First-principles data

| formula | space group | functional | remark | mean atomic volume [Å3/atom] |
|---|---|---|---|---|
| tetragonal Cu1 Ru1 | #129 | TM | doubtful: the cell isn't fully relaxed | 12.6 |